Calculated properties

CuLaOSe [No. 129], (001)-plane biaxial strain: -2.4%
functional: HSEsol
calculated band gap: 2.66 eV
measured: unstrained CuLaOSe (P4/nmm): band gap = 2.8 eV (direct)

PbSnSi2Ge4 [No. 42], -4.5% (001) biaxial strain, out-of-plane dimension fixed
functional: rSCAN
calculated band gap: 0.00 eV

HfSi3O8 [No. 10]
functional: PBE0@PBE
calculated band gap: 4.49 eV

CdFeOS [R3m], -1.5% uniaxial strain along [0001]
functional: DFT (PBE)
calculated band gap: 0.00 eV